otherwise clean Si(001)-2×1, reaction AsH* → As* + H* (decomposition of an adsorbed fragment; the group's H moves to a surface Si atom that is three or more bonds from its site) bridging neighbouring atoms of two dimers in one row (Si and Si), 2.36 nm² cell by r²SCAN+rVV10 (remark: the reference surface relaxed to a lower form) -> zero-point energy correction to the activation energy -0.11 eV
SiO2(0001) (α-quartz) with a surface hydroxyl density of 9.7 nm⁻² in the form of geminal silanols, etch step (*O)Si(OH)3 + HCOOH(g) → *OH + Si(OCHO)(OH)3(g) (HCOOH breaking the last Si-O back bond; once the site has reacted with 1 H2O), 1.44 nm² supercell by r²SCAN+rVV10 -> zero-point energy contribution to the activation energy from the adsorbed state 0.03 eV, ZPVE correction to the saddle-point energy relative to isolated reactants 0.09 eV, zero-point energy change upon adsorption prior to reaction 0.06 eV, ZPVE correction to ΔE_rxn (separated products relative to separated reactants) -0.03 eV